First-principles data

Formula  Space group  Case  Theory  Remark  Result
orthorhombic AlBN2  Amm2  -  vdW-DF-cx  -  calculated band-gap energy 2.2 eV
HfTi3O8  Cm  -  HSEsol  -  calculated lowest direct band-gap energy E_dir 4.519 eV
trigonal ordered Cd0.5Zn0.5Te  P3m1  -  AM05  -  calculated lowest direct band-gap energy E_dir 0.790 eV
Y6GaAlC2  P4/mmm  -  PET-OMat-S (machine-learned potential)  -  cell volume per atom 23 Å^3/atom
tetragonal VWO5  I4mm  -  AM05  -  density of states N(E) averaged over approximately EF ± 0.2 eV 0.312 states/eV per atom
orthorhombic FeAsO4  Cmcm  -  PET-OMat-S (machine-learned potential)  -  bulk modulus B0 85 GPa
hexagonal Zn4InGaO7  P6_3/mmc  -1.2% biaxial strain in the (0001) plane  DFT (PBE)  -  cell volume per atom 12 Å^3/atom
hexagonal Cd  P6/mmm  -  PET-OMAD-S (machine-learned potential)  -  min. optical phonon freq. at Γ (imag. as negative) -40.17 cm-1
hexagonal ordered GaTe0.5Se0.5  P-6m2  P-6m2 order with 5% unlike pairs  r2SCAN+rVV10  doubtful  electron band mass 0.30 m_e
monoclinic LaYLu2O6  Pm  -  SevenNet-l3i5 (machine-learned potential)  without LO-TO splitting  highest-frequency Γ mode without LO–TO splitting 590 cm-1
orthorhombic TiSi2O6  C222  at 2 GPa  DFT (PBE)  -  calculated band-gap energy 4.3 eV
trigonal CdCl2  P-3m1  -  PBE+D3(BJ)  without LO-TO splitting  highest-frequency Γ mode without LO–TO splitting 225 cm-1